Calculated properties

| Compound | Symmetry | Functional | Result |
|---|---|---|---|
| TlLaSnBr6 | #163 | r2SCAN+rVV10 | mean Bader basin volume V_Bader of Tl 33.4 Å^3; mean Bader basin volume V_Bader of La 21.9 Å^3; mean Bader basin volume V_Bader of Sn 23.3 Å^3; mean Bader basin volume V_Bader of Br 42.5 Å^3 |
| Sr2GaSn3 | #8 | DFT-r2SCAN | mean Bader basin volume V_Bader of Sr 21.4 Å^3; mean Bader basin volume V_Bader of Ga 23.5 Å^3; mean Bader basin volume V_Bader of Sn 38.1 Å^3 |
| CsRb2ZnH5 | #140 | DFT-r2SCAN | mean Bader basin volume V_Bader of Cs 38.5 Å^3; mean Bader basin volume V_Bader of Rb 29.2 Å^3; mean Bader basin volume V_Bader of Zn 17.5 Å^3; mean Bader basin volume V_Bader of H 14.6 Å^3 |
| Zr2AsP | R3m | DFT-r2SCAN | mean Bader basin volume V_Bader of Zr 14.4 Å^3; mean Bader basin volume V_Bader of As 26.0 Å^3; mean Bader basin volume V_Bader of P 23.1 Å^3 |
| Fr2OsO3 | P63/mmc | r2SCAN+rVV10 | mean Bader basin volume V_Bader of Fr 42.9 Å^3; mean Bader basin volume V_Bader of Os 28.8 Å^3; mean Bader basin volume V_Bader of O 18.9 Å^3 |
| SnS | P-1 | r2SCAN+rVV10 | mean Bader basin volume V_Bader of Sn 23.0 Å^3; mean Bader basin volume V_Bader of S 26.6 Å^3 |
| V2CrZn | #123 | DFT-r2SCAN | mean Bader basin volume V_Bader of V 11.4 Å^3; mean Bader basin volume V_Bader of Cr 13.3 Å^3; mean Bader basin volume V_Bader of Zn 15.6 Å^3 |
| Y3MgPd3 | Cmcm | DFT-r2SCAN | mean Bader basin volume V_Bader of Y 17.1 Å^3; mean Bader basin volume V_Bader of Mg 8.2 Å^3; mean Bader basin volume V_Bader of Pd 31.9 Å^3 |
| Hf4RhPd | #65 | DFT-r2SCAN | mean Bader basin volume V_Bader of Hf 16.8 Å^3; mean Bader basin volume V_Bader of Rh 22.8 Å^3; mean Bader basin volume V_Bader of Pd 21.4 Å^3 |
| ordered Ni2Ga0.5Al0.5 | #12 | DFT-r2SCAN | mean Bader basin volume V_Bader of Ni 12.8 Å^3; mean Bader basin volume V_Bader of Ga 11.3 Å^3; mean Bader basin volume V_Bader of Al 5.4 Å^3 |
| K3MgCd2Cl9 | P-3m1 | r2SCAN+rVV10 | mean Bader basin volume V_Bader of K 23.7 Å^3; mean Bader basin volume V_Bader of Mg 5.4 Å^3; mean Bader basin volume V_Bader of Cd 14.9 Å^3; mean Bader basin volume V_Bader of Cl 32.0 Å^3 |
| Ni3TiS4 | #215 | DFT-r2SCAN | mean Bader basin volume V_Bader of Ni 13.3 Å^3; mean Bader basin volume V_Bader of Ti 8.9 Å^3; mean Bader basin volume V_Bader of S 25.1 Å^3 |
| TaNb5Ir2 | P-4m2 | DFT-r2SCAN | mean Bader basin volume V_Bader of Ta 15.5 Å^3; mean Bader basin volume V_Bader of Nb 14.7 Å^3; mean Bader basin volume V_Bader of Ir 23.7 Å^3 |
| Ba2TiVO6 | #139 | r2SCAN+U | mean Bader basin volume V_Bader of Ba 20.0 Å^3; mean Bader basin volume V_Bader of Ti 7.0 Å^3; mean Bader basin volume V_Bader of V 7.1 Å^3; mean Bader basin volume V_Bader of O 12.0 Å^3 |
| NdNiGa | #62 | DFT-r2SCAN | mean Bader basin volume V_Bader of Nd 20.1 Å^3; mean Bader basin volume V_Bader of Ni 17.4 Å^3; mean Bader basin volume V_Bader of Ga 19.2 Å^3 |
| K4LaAc3Se8 | #166 | r2SCAN+rVV10 | mean Bader basin volume V_Bader of K 22.1 Å^3; mean Bader basin volume V_Bader of La 22.7 Å^3; mean Bader basin volume V_Bader of Ac 26.0 Å^3; mean Bader basin volume V_Bader of Se 43.2 Å^3 |
| NaPb2Cl5 | #63 | r2SCAN+rVV10 | mean Bader basin volume V_Bader of Na 9.8 Å^3; mean Bader basin volume V_Bader of Pb 24.7 Å^3; mean Bader basin volume V_Bader of Cl 35.1 Å^3 |
| Sr2MgCu4Ga3 | #115 | DFT-r2SCAN | mean Bader basin volume V_Bader of Sr 18.8 Å^3; mean Bader basin volume V_Bader of Mg 7.9 Å^3; mean Bader basin volume V_Bader of Cu 21.0 Å^3; mean Bader basin volume V_Bader of Ga 21.6 Å^3 |
| Ca8AuP5 | I-4 | DFT-r2SCAN | mean Bader basin volume V_Bader of Ca 14.3 Å^3; mean Bader basin volume V_Bader of Au 37.2 Å^3; mean Bader basin volume V_Bader of P 37.3 Å^3 |
| SrMg5Zn3 | #63 | DFT-r2SCAN | mean Bader basin volume V_Bader of Sr 23.7 Å^3; mean Bader basin volume V_Bader of Mg 9.5 Å^3; mean Bader basin volume V_Bader of Zn 46.3 Å^3 |
| SrNi6P2 | #65 | DFT-r2SCAN | mean Bader basin volume V_Bader of Sr 18.1 Å^3; mean Bader basin volume V_Bader of Ni 11.6 Å^3; mean Bader basin volume V_Bader of P 19.4 Å^3 |
| Mg4Pt7Si6 | Im-3m | DFT-r2SCAN | mean Bader basin volume V_Bader of Mg 5.5 Å^3; mean Bader basin volume V_Bader of Pt 22.3 Å^3; mean Bader basin volume V_Bader of Si 13.7 Å^3 |
| AgSb4Te7 | P-3m1 | r2SCAN+rVV10 | mean Bader basin volume V_Bader of Ag 20.0 Å^3; mean Bader basin volume V_Bader of Sb 25.3 Å^3; mean Bader basin volume V_Bader of Te 36.1 Å^3 |
| La4PdAl12 | Im-3m | DFT-r2SCAN | mean Bader basin volume V_Bader of La 22.5 Å^3; mean Bader basin volume V_Bader of Pd 30.6 Å^3; mean Bader basin volume V_Bader of Al 19.7 Å^3 |